Computed values

Crystal & Space group & Case & Theory & Remark & Result \\
\hline
AlCuIrTi & #216 & nickel substituting for iridium (NiIr), 1/8 substitution & HSE06 & - & N(E) within ~0.4 eV of E$_{F}$ 0.519 states/eV per atom \\
AuCaLaPd(110) slab & #216 & 7.6-Å-thick slab & r2SCAN & - & surface energy per unit area 0.8 J m⁻² \\
S$_{4}$SeSr$_{5}$ & #12 & - & r2SCAN & - & hole eff. mass (directional harmonic avg.) 0.556 m_e \\
MoSnW & #139 & - & r2SCAN & - & lattice constant a 3.196 Å; unit cell dimension c 21.94 Å \\
TaWN & P31m & neutral N vacancy (site 1 of 2), 27-atom cell, from the pure elements & HSE06 & doubtful: it includes the strain energy of another functional's geometry & E$_{form}$ 1.6 eV \\
Fe$_{3}$P$_{4}$Ru & #5 & - & HSE06 & - & N(E) within ~0.4 eV of E$_{F}$ 0.279 states/eV per atom; shear modulus (VRH average) 81.51 GPa; aggregate Young's modulus Y (VRH) 216.4 GPa; maximum phonon frequency at Γ (simulation cell) 512.7 cm^-1; ΔE$_{mix}$ vs. Immm RuP and Immm FeP 23.69 meV atom⁻¹; Hill-averaged Poisson ratio 0.327 \\
Rh3Co5 & P2/m & - & SevenNet-0 (machine-learned potential) & - & B$_{0}$ 177 GPa \\
antiperovskite CNi$_{3}$Zn & - & aluminum substituting for zinc (AlZn), 1/8 substitution & r2SCAN+rVV10 & - & substitutional energy -0.9 eV \\
CrB-type BNb & - & chlorine substituting for boron (ClB), 1/14 substitution & r2SCAN & - & substitutional energy 5.4 eV \\
GeInO$_{3}$(10-10) slab & #162 & 13.9-Å-thick slab & HSE06 & - & avg. NN distance r$_{NN}$ 1.849 Å; separation of the film's two opposite outermost atomic planes 12.19 Å; closest atom–atom distance 1.775 Å \\
O$_{3}$VY(001) slab & #62 & 10.4-Å-thick slab & HSE06 & doubtful: it includes the strain energy of another functional's geometry & surface energy per unit area 1.6 J m⁻² \\
GaGe$_{2}$V$_{5}$(101) slab & #140 & 8.5-Å-thick slab & r2SCAN & - & N(E) within ~0.2 eV of E$_{F}$ 0.742 states/eV per atom \\